{"formula": "bare β-Si3N4(0001)", "case": "N atom (in C6H18N3Ti; bonded to 2 C and Ti) of reacted Ti(NMe2)4 (split into C6H18N3Ti (on N and Si) and C2H6N (on Si)), coverage 0.67 per nm²", "xc": "r2SCAN on r2SCAN+rVV10 geometries", "remark": "the surface is metastable, as it has a lower form; other products may be lower", "ground-state Bader charge of N [e]": -1.21, "final-state partial charge on N from Bader analysis, including the charge of the core hole [e]": -1.17, "core-hole-induced increase in the adsorbate's Bader electron count (overestimates CT)": 0.38}